Simulation summary

MgSO4 (space group Cmcm), O vacancy, site 8g at 0.23 0.46 0.25
functional: r²SCAN with HSE06 band edges
remark: further charges may be stable
no. of unpaired e⁻ (charge +2): 0.00
no. of unpaired e⁻ (charge +1): 1
no. of unpaired e⁻ (charge 0): 0.00

γ-tellurium(IV) oxide, (0 1 1) surface, outermost layer Te, subsurface 2 O, from the bulk band edges
functional: DFT-r2SCAN
electron affinity (EA): 2.99 eV

tetragonal ZnGa$_2$GeN$_4$ (space group I-42m, tetragonal), magnesium dopant on a gallium site (Mg$_\text{Ga}$), μ$_i$ fixed by the host's decomposition phases
functional: r²SCAN with HSE06 band edges
remark: further charges may be stable
formation energy for E$_F$ in the middle of the band gap: 1.26 eV

cerussite (PbCO3) (space group Pnma), Bi on Pb's site
functional: DFT-HSE06
remark: further charges may be stable
(-/+) transition level above the valence band: 3.74 eV
(-/+) transition level below the conduction band: 0.89 eV

GaTeSe (Se fraction 0.636) (space group P6$_3$/mmc, hexagonal), configurationally random alloy
functional: r²SCAN+rVV10
E$_f$: -0.57 eV atom⁻¹

monoclinic Y$_4$C$_7$ (space group P2$_1$/c, monoclinic), (0 0 1) surface, outermost layer Y, subsurface 2 C, from the bulk band edges
functional: DFT-r2SCAN
VBM depth below vacuum: 3.10 eV

Ca5Ga6O14 (space group Cmc21), (100) surface, ending in CaGa2O4 over 2 O, from the bulk band edges
functional: DFT-r2SCAN
electron affinity (EA): 3.23 eV

tetragonal AgCuAl$_2$Te$_4$ (space group I-42m, tetragonal), tellurium self-interstitial (Te$_\text{i}$)
functional: r²SCAN+rVV10 with HSE06 band edges
no. of unpaired e⁻ (charge +1): 1
no. of unpaired e⁻ (charge 0): 0.00